Task: estimate the DFT-r2SCAN result for Y3Pt2Al9 [#71].
Answer: Vzz at the Pt nucleus -6.84 ×10²¹ V/m² and Pt-site field-gradient asymmetry parameter 0.19

Q: What does DFT-r2SCAN give for Mg3TiPt2 [Fd-3m]?
A: The Vzz at the Pt nucleus is -3.86 ×10²¹ V/m² and the Pt-site field-gradient asymmetry parameter is 0.00.